DFT results

HISS run on Cd4SSe2Te (R3m) finished: theoretical energy gap = 0.0 eV
ωB97X run on Al8P5Sb3 (Pm) finished: theoretical energy gap = 5.3 eV